{"compound": "amorphous InGaZnO4 generated with a cooling rate of 270 K/ps", "system": "Ga atom (neighbours O at 1.87, 1.88 and 1.91 Å; H at 1.52 Å; nearest metal Ga at 2.89 Å; 1.52 Å from the defect) at interstitial H (charge -1; as H on metal; nearest metals Ga at 1.5 Å, Zn at 2.5 Å, In at 2.6 Å, Zn at 2.9 Å and In at 3.3 Å)", "method": "r2SCAN ΔSCF", "remark": "not checked against measurements; a learned potential made the glass; usually not the lowest form at this charge; without the cell's charged background, about 0.2 eV higher per unit of positive charge", "core-level Ga 2p binding-energy shift (relative to its element's mean in the defect-free film) [eV]": -0.15}
{"compound": "gaseous Mo(OSiF(OSiH3)2)(OH)Cl4", "method": "ωB97X-D3(BJ)", "dipole moment [D]": 0.64}
{"compound": "SiO2 (amorphous, densified)", "system": "one triplet O2 molecule, most stable site in a single supercell, center 2.47 Å from the nearest unperturbed host atom, shortest guest–host distance d(O–O) = 2.65 Å", "method": "r2SCAN+rVV10", "remark": "not checked against measurements; the glass is a bond-switching model; the search can miss sites where the gas takes an electron or reacts", "solution energy (from the free gas, negative if bound) [eV]": 0.06, "zero-point correction to the solution energy [eV]": 0.04}
{"compound": "the gas-phase dissociative ionization e⁻ + MoCp(NH2) → Mo(NH2) + Cp⁺ + 2 e⁻", "method": "PBE0-D3(BJ)//ωB97X-D3(BJ)", "remark": "not checked against measurements; a structure keeps a stray imaginary mode", "thermochemical threshold energy at 0 K [eV]": 11.98}
{"compound": "gas-phase ligand exchange Ru(MeCp)2 + AlH3 → RuH(MeCp) + AlH2(MeCp)", "method": "ωB97X-D3(BJ)", "reaction entropy at 298 K and 1 bar [J/(mol K)]": 81.1, "zero-point contribution to the reaction enthalpy [kJ/mol]": -1.9}
{"compound": "single Ru adatom on a single pseudomorphic layer of Pd on Cu(111)", "method": "r2SCAN+rVV10", "remark": "a lower site may have been missed; the added element's arrangement is assumed", "distance to the nearest Pd atom (at the easiest hop's saddle) [Å]": 2.52, "height above the clean surface's outermost atom (at the easiest hop's saddle) [Å]": 2.17, "Bader charge (at the easiest hop's saddle) [e]": 0.36, "magnitude of its Hirshfeld spin moment (at the easiest hop's saddle) [μB]": 2.97}
{"compound": "Si3N4 on Si(001)", "system": "Si atom (bonded to 4 Si at 2.35 to 2.38 Å; 9.3 Å into the Si from the interface) in a stack", "method": "PBEsol ΔSCF on HSE06 geometries", "remark": "atoms' shifts narrowly missed their lab check; one small model of the interface; the frozen core made Si's shifts 12% too large in test molecules", "core-level Si 2p binding-energy shift (relative to the mean line inside the Si) [eV]": 0.00, "initial-state part of the Si 2p shift (relative to the mean line inside the Si) [eV]": 0.00, "final-state (screening) part of the Si 2p shift (relative to the mean line inside the Si) [eV]": 0.00}
{"compound": "the gas-phase reaction CH3N(CH3)CHO → CH3N(CH2)CHO + H", "method": "ωB97M(2)//PBE0-D3(BJ)", "remark": "not checked against measurements", "reaction enthalpy at 298 K [kJ/mol]": 392.3}
{"compound": "TiN", "space_group": "Fm-3m", "system": "free-standing 1.19 nm diameter [100] nanowire, 50 atoms per repeat, as Ti25N25", "method": "r2SCAN", "density of states at the Fermi level [states/(eV atom)]": 0.477}
{"compound": "β-Si3N4(0001) slab capped with 6.0 NH2/nm² and 6.0 NH/nm²", "system": "etch step (*N)2(*NH)Si(CH3) + HF(g) → (*N)2SiF(CH3)···*NH2 (HF adding across the Si-N back bond (to *NH)), cell area 1.50 nm²", "method": "r2SCAN+rVV10", "remark": "charges from the smooth valence density", "total Bader charge of the atoms that came from the gas (at the transition state) [e]": -0.30, "total Bader charge of the atoms that came from the gas (with the products adsorbed) [e]": -0.38}
{"compound": "non-crystalline SiOCN with 11 atom % H (represented by Si40O40N18C10H14)", "system": "one Ar atom, diffusion bottleneck of a single cell, in an Si7N2O5 ring, centered 1.81 Å from the closest atom of the guest-free glass, closest contact d(Ar–O) = 2.50 Å", "method": "r2SCAN+rVV10", "remark": "not checked against measurements; the glass is a bond-switching model", "barrier to permeation (highest point of the easiest path through the glass, relative to the free gas) [eV]": 2.63, "barrier to diffusion (highest point of the easiest path through the glass, relative to the lowest site) [eV]": 2.91, "zero-point correction to the barrier to permeation [eV]": 0.03}
{"compound": "bare monoclinic WO3(001)", "system": "ordered monolayer of the thiol C2H6S (R-SH → RS* + H*, R = ethyl, H* on a surface anion), 1.84 molecules per nm², 1 per cell", "method": "optB88-vdW on rev-vdW-DF2 geometries", "remark": "not checked against measurements; protons moved, so the layer isn't quite the equation's product", "reaction energy per molecule (from the uncoated surface and the gas, negative if favourable) [eV]": -1.18}